Simulation summary

| Crystal | Space group | Case | Functional | Remark | Result |
|---|---|---|---|---|---|
| ZnInGaO4 | R3m, No. 160 | aluminum replacing gallium | r²SCAN | - | nearest-neighbour Al–O distance, charge state 0 1.84 Å; magnitude of the Al displacement from its lattice site for defect charge 0 0.01 Å |
| ordered Hf0.5Zr0.5O2 | Cmmm, No. 65 | aluminum replacing hafnium | r²SCAN | this charge state isn't settled | nearest-neighbour Al–O distance, charge state +2 1.79 Å; magnitude of the Al displacement from its lattice site for defect charge +2 0.34 Å; nearest-neighbour Al–O distance, charge state 0 1.93 Å; magnitude of the Al displacement from its lattice site for defect charge 0 0.07 Å |
| beta-Ga2O3 | - | interstitial aluminum | DD-RSH-CAM | this charge state isn't settled | nearest-neighbour Al–O distance, charge state +3 1.78 Å; nearest-neighbour Al–O distance, charge state +1 1.76 Å |
| rutile GeO2 | P42/mnm | interstitial Al | r²SCAN | this charge state isn't settled | nearest-neighbour Al–O distance, charge state +2 1.74 Å |
| WO3 | P2_1/c, No. 14 | aluminum replacing tungsten | r²SCAN | this charge state isn't settled | nearest-neighbour Al–O distance, charge state +2 1.72 Å; magnitude of the Al displacement from its lattice site for defect charge +2 0.81 Å; nearest-neighbour Al–O distance, charge state +1 1.74 Å; magnitude of the Al displacement from its lattice site for defect charge +1 0.70 Å; nearest-neighbour Al–O distance, charge state 0 1.76 Å; magnitude of the Al displacement from its lattice site for defect charge 0 0.52 Å |
| rhombohedral BaTiO3 | R3m | Al on Ba's site | HSE06 | this charge state isn't settled | nearest-neighbour Al–O distance, charge state +1 1.82 Å; magnitude of the Al displacement from its lattice site for defect charge +1 1.41 Å; nearest-neighbour Al–O distance, charge state 0 1.81 Å; magnitude of the Al displacement from its lattice site for defect charge 0 1.40 Å |
| ordered PbZr0.5Ti0.5O3 | R3m, No. 160 | aluminum replacing lead, Wyckoff 3a site, 9-fold coordinated by O, mean neighbour distance 2.77 Å | r²SCAN | - | nearest-neighbour Al–O distance, charge state +1 1.81 Å; magnitude of the Al displacement from its lattice site for defect charge +1 1.46 Å; nearest-neighbour Al–O distance, charge state 0 1.81 Å; magnitude of the Al displacement from its lattice site for defect charge 0 1.42 Å |
| monoclinic HfO2 | P21/c | Al on Hf's site | DD-RSH-CAM | - | nearest-neighbour Al–O distance, charge state +1 1.79 Å; magnitude of the Al displacement from its lattice site for defect charge +1 0.47 Å; nearest-neighbour Al–O distance, charge state -1 1.85 Å; magnitude of the Al displacement from its lattice site for defect charge -1 0.24 Å |
| MgO | Fm-3m | Al on Mg's site | DD-RSH-CAM | - | nearest-neighbour Al–O distance, charge state +1 1.96 Å; magnitude of the Al displacement from its lattice site for defect charge +1 0.00 Å |
| rutile TiO2 | - | aluminum replacing titanium | DD-RSH-CAM | this charge state isn't settled | nearest-neighbour Al–O distance, charge state +1 1.81 Å; magnitude of the Al displacement from its lattice site for defect charge +1 0.25 Å; nearest-neighbour Al–O distance, charge state 0 1.86 Å; magnitude of the Al displacement from its lattice site for defect charge 0 0.08 Å; nearest-neighbour Al–O distance, charge state -1 1.92 Å; magnitude of the Al displacement from its lattice site for defect charge -1 0.00 Å |
| Cu2O | Pn-3m, No. 224 | aluminum replacing copper | r²SCAN | - | nearest-neighbour Al–O distance, charge state +2 1.75 Å; magnitude of the Al displacement from its lattice site for defect charge +2 0.60 Å; nearest-neighbour Al–O distance, charge state +1 1.77 Å; magnitude of the Al displacement from its lattice site for defect charge +1 0.62 Å; nearest-neighbour Al–O distance, charge state 0 1.78 Å; magnitude of the Al displacement from its lattice site for defect charge 0 0.62 Å |
| antiferroelectric PbZrO3 | - | aluminum replacing lead, Wyckoff letter h, multiplicity 4, 8-fold coordinated by O, mean bond length 2.73 Å | DD-RSH-CAM | - | nearest-neighbour Al–O distance, charge state +1 1.81 Å; magnitude of the Al displacement from its lattice site for defect charge +1 0.58 Å; nearest-neighbour Al–O distance, charge state -1 1.87 Å; magnitude of the Al displacement from its lattice site for defect charge -1 0.98 Å |
| ceria (CeO2) | Fm-3m, No. 225 | interstitial aluminum | r²SCAN | - | nearest-neighbour Al–O distance, charge state +3 1.82 Å; nearest-neighbour Al–O distance, charge state +2 1.81 Å |
| cubic In2O3 | - | aluminum replacing indium, Wyckoff 8a site, 6-fold coordinated by O, mean neighbour distance 2.18 Å | DD-RSH-CAM | - | nearest-neighbour Al–O distance, charge state +2 1.84 Å; magnitude of the Al displacement from its lattice site for defect charge +2 0.22 Å; nearest-neighbour Al–O distance, charge state 0 1.99 Å; magnitude of the Al displacement from its lattice site for defect charge 0 0.00 Å |
| paratellurite (TeO2) | - | aluminum replacing tellurium | DD-RSH-CAM | this charge state isn't settled | nearest-neighbour Al–O distance, charge state -1 1.73 Å; magnitude of the Al displacement from its lattice site for defect charge -1 0.47 Å; nearest-neighbour Al–O distance, charge state -3 1.75 Å; magnitude of the Al displacement from its lattice site for defect charge -3 0.31 Å |
| cubic Dy2O3 | - | aluminum replacing dysprosium, Wyckoff 8a site, 6-fold coordinated by O, mean neighbour distance 2.28 Å | DD-RSH-CAM | this charge state isn't settled | nearest-neighbour Al–O distance, charge state +4 1.72 Å; magnitude of the Al displacement from its lattice site for defect charge +4 0.77 Å; nearest-neighbour Al–O distance, charge state +3 1.75 Å; magnitude of the Al displacement from its lattice site for defect charge +3 0.62 Å; nearest-neighbour Al–O distance, charge state +2 1.81 Å; magnitude of the Al displacement from its lattice site for defect charge +2 0.35 Å |